* InAuCl4 (space group I-4): r2SCAN+rVV10 shifted to the HSE06 gap onset of direct absorption at 1 per μm 3.05 eV, computed onset above band gap 0.08 eV, onset of direct absorption at 10 per μm 4.29 eV, direct absorption at 589 nm 0.00 per μm, efficiency of an ideal solar cell 0.5 μm thick by direct absorption 3.9 %
* C14H10N2O5Zn (space group P2/c): r2SCAN+rVV10 shifted to the HSE06 gap onset of direct absorption at 1 per μm 3.01 eV, computed onset above band gap 0.14 eV, onset of direct absorption at 10 per μm 3.48 eV, direct absorption at 589 nm 0.00 per μm, efficiency of an ideal solar cell 0.5 μm thick by direct absorption 4.5 %
* Mo3NaFr2F12 (space group R-3m): r2SCAN+U shifted to the HSE06 gap onset of direct absorption at 1 per μm 4.77 eV, computed onset above band gap 1.28 eV, onset of direct absorption at 10 per μm 7.65 eV, direct absorption at 589 nm 0.00 per μm, efficiency of an ideal solar cell 0.5 μm thick by direct absorption 0.0 %
* C9H20O4S2 (space group P-1): r2SCAN+rVV10 shifted to the HSE06 gap onset of direct absorption at 1 per μm 7.86 eV, computed onset above band gap 0.61 eV, onset of direct absorption at 10 per μm 8.49 eV, direct absorption at 589 nm 0.00 per μm, efficiency of an ideal solar cell 0.5 μm thick by direct absorption 0.0 %
* NbInF6 (space group R-3m): r2SCAN shifted to the HSE06 gap onset of direct absorption at 1 per μm 4.81 eV, computed onset above band gap 0.09 eV, onset of direct absorption at 10 per μm 4.88 eV, direct absorption at 589 nm 0.00 per μm, efficiency of an ideal solar cell 0.5 μm thick by direct absorption 0.0 %
* RbCdScS3 (space group P21/m): r2SCAN+rVV10 shifted to the HSE06 gap onset of direct absorption at 1 per μm 3.49 eV, computed onset above band gap 0.29 eV, onset of direct absorption at 10 per μm 3.71 eV, direct absorption at 589 nm 0.00 per μm, efficiency of an ideal solar cell 0.5 μm thick by direct absorption 1.4 %
* BiBrCl2 (space group Cm): r2SCAN+rVV10 shifted to the HSE06 gap onset of direct absorption at 1 per μm 3.92 eV, computed onset above band gap 0.11 eV, onset of direct absorption at 10 per μm 4.34 eV, direct absorption at 589 nm 0.00 per μm, efficiency of an ideal solar cell 0.5 μm thick by direct absorption 0.1 %
* C10H7ClN4O7 (space group P-1): r2SCAN+rVV10 shifted to the HSE06 gap onset of direct absorption at 1 per μm 3.77 eV, computed onset above band gap 0.05 eV, onset of direct absorption at 10 per μm 3.77 eV, direct absorption at 589 nm 0.00 per μm, efficiency of an ideal solar cell 0.5 μm thick by direct absorption 0.3 %
* AlGaBaO4 (space group C2): r2SCAN shifted to the HSE06 gap onset of direct absorption at 1 per μm 5.49 eV, computed onset above band gap 0.14 eV, onset of direct absorption at 10 per μm 6.19 eV, direct absorption at 589 nm 0.00 per μm, efficiency of an ideal solar cell 0.5 μm thick by direct absorption 0.0 %
* ZrTl2F6 (space group P4_2/mnm): r2SCAN shifted to the HSE06 gap onset of direct absorption at 1 per μm 6.23 eV, computed onset above band gap 0.40 eV, onset of direct absorption at 10 per μm 6.29 eV, direct absorption at 589 nm 0.00 per μm, efficiency of an ideal solar cell 0.5 μm thick by direct absorption 0.0 %
* ThH2Br2 (space group R-3m): r2SCAN+rVV10 shifted to the HSE06 gap onset of direct absorption at 1 per μm 4.22 eV, computed onset above band gap 0.51 eV, onset of direct absorption at 10 per μm 4.33 eV, direct absorption at 589 nm 0.00 per μm, efficiency of an ideal solar cell 0.5 μm thick by direct absorption 0.0 %
* CsCaNpCl6 (space group P-31c): r2SCAN+rVV10 shifted to the HSE06 gap onset of direct absorption at 1 per μm 5.22 eV, computed onset above band gap 1.28 eV, onset of direct absorption at 10 per μm 5.27 eV, direct absorption at 589 nm 0.00 per μm, efficiency of an ideal solar cell 0.5 μm thick by direct absorption 0.0 %